Simulation summary

Calculations on Ti8O13 (space group R-3) with r2SCAN meta-GGA yield a crystallographic density Dx of 4.08 g/cm³, a formation energy ΔEcp relative to the most competing phases of 28 meV/atom and a cohesive energy Ec of 6.72 eV per atom.
With r2SCAN meta-GGA, we obtain for a (112) slab of Al5FeHo (space group P4/mmm) a surface energy σ of 1.64 J/m^2.
With r²SCAN0, we obtain for LiBaP3O9·3H2O (space group P-1) a magnetic moment of 0.00 μB per atom.
Calculations on the (001) surface of Ba3Nb2O2(PO4)4 (space group P-1) with r²SCAN+rVV10 yield an ionization potential of 6.60 eV.
With r2SCAN meta-GGA, we obtain for AlTc2Ti3 (space group P4/mmm) a rigidity modulus of 78 GPa and a tensile modulus of 203 GPa.
With DFT (PBEsol), we obtain for MgTi4Co5 (space group R-3m) a formation energy per atom of -0.35 eV per atom.
With r²SCAN+rVV10, we obtain for nickeline (nickel arsenide) a magnetic moment of 0.00 μB per atom.
Calculations on Ni5Si3 (space group P6_3/mcm) with r2SCAN meta-GGA yield a bulk elastic modulus of 188 GPa.